Calculated properties

r2SCAN+rVV10 predicts that a gain peak (mostly the rock of CH3 bonded to N; the higher in wavenumber of 2 such) in the infrared difference spectrum (after less before, reacting groups only, field normal to the surface, 20 cm-1 line width) of the step Si-H* + Hf(NEtMe)4 → Si-Hf(NEtMe)3* + HNEtMe on Si(111) with each topmost Si atom capped by a single H (slab model with a cell area of 1.2 nm²) (remark: the product may have lower forms) has a harmonic wavenumber of 1239 cm-1.